Simulation summary

unsupported (112) nanosheet comprising 8 cationic layers of t-HfO₂ (P42/nmc), indexed on a 3.6 × 3.6 × 5.2 Å cell, at +3% biaxial strain, bare by PBEsol on r2SCAN+rVV10 geometries (remark: not checked against measurements; it may have no barrier to the lower form; only metastable) -> γ_surf (mean of both faces, relative to the equally strained crystal) 1.60 J/m2, energy relative to the unstrained bulk monoclinic (P21/c) phase 659.1 meV per cation